DFT results

Crystal	Space group	Case	Functional	Remark	Formation energy [eV]
C4N4Nb5Zr3	P1, No. 1	neutral zirconium vacancy (next to 4 C and 2 N), 32-atom cell, from the pure elements	r2SCAN+SOC	doubtful: it includes the strain energy of another functional's geometry	5.2